{"compound": "alpha-Al2O3", "space_group": "R-3c", "system": "interstitial C, charge +3, spin 1/2, about C1 symmetry", "method": "DD-PBE0 on HSE06 geometries", "remark": "a lower, rearranged state exists", "total net spin on aluminum atoms [electrons]": 0.02, "total net spin on carbon atoms [electrons]": 0.66, "total net spin on oxygen atoms [electrons]": 0.32}